Computed values

Calculations on C substituting for Si at the tetragonal MoSi₂(110)/Ti-terminated TiN(111) coincidence interface (one solute per 0.71 nm² of interface, lattice-matched at 4:9 surface cells with a 0.1° twist, mismatch strain of 0.9% and 0.6% taken up by TiN) with GGA-PBEsol (remark: not checked against measurements; an idealized interface, with no sites tried inside the TiN; the solute relaxes over 1 Å off that site) yield a segregation energy from a substitutional site in bulk MoSi2 (negative if bound) (most stable site) of -1.69 eV.

Calculations on B substituting for Si at the (211) twin boundary in C11b MoSi2 (substituting for Si 2.0 Å from the boundary plane, one solute atom per 0.85 nm²) with r²SCAN (remark: not checked against measurements) yield a segregation energy from a substitutional site in bulk MoSi2 (negative if bound) of -0.33 eV.

With GGA-PBEsol, we obtain for As substituting for Si at the coincidence interface of tetragonal MoSi2(110) with Si-terminated 3C-SiC(111) (one solute per 0.71 nm² of interface, lattice-matched at 4:9 surface cells with a 0.1° twist, mismatch strain of -2% and -2.3% taken up by SiC) (remark: not checked against measurements; an idealized interface, with no sites tried inside the SiC) a segregation energy from a substitutional site in bulk MoSi2 (negative if bound) (most stable site) of -0.74 eV.

Calculations on Mo substituting for Si at the coincidence interface of tetragonal MoSi2(110) with N-terminated wurtzite AlN(000-1) (substituting on the most compressed Si site, one antisite atom per 0.71 nm², matched at 4:9 surface cells, rotated by 0.1°, AlN strained by -2.8% and -3.1%) with r²SCAN (remark: not checked against measurements; an idealized interface, with no sites tried inside the AlN) yield a segregation energy from a substitutional site in bulk MoSi2 (negative if bound) of -1.04 eV.